r2SCAN gives an N vacancy with added 2 F near the interface of Al2O3 on Al0.25Ga0.75N(0001) (1.5 Å into the Al0.25Ga0.75N from interface 1, the Ga face, (0001), of Al0.25Ga0.75N against Al2O3) (remark: one site in one model; the defect moves or rebonds away from this site; not checked against measurements) a binding energy (positive if bound) relative to 2 separate atoms of interstitial F 5.1 Å into the Al0.25Ga0.75N (Fermi level at the CBM of Al0.25Ga0.75N) of 4.73 eV.